Simulation summary

According to HSE06 on r2SCAN geometries, an O atom (bonded to 1 Ga and 3 Zn; 3.03 Å from the defect) at an O vacancy (charge 0; the missing O was bonded to 2 Ga and 1 Zn; nearest metals Zn at 1.4 Å, Ga at 1.6 Å, Ga at 2.6 Å, Ga at 3.2 Å and Zn at 3.5 Å) in a-InGaZnO4 (cooling rate 3 K/ps) (remark: such values missed their lab check; a learned potential made the glass) has a C_Q (e²qQ/h) of ¹⁷O of 2.20 MHz.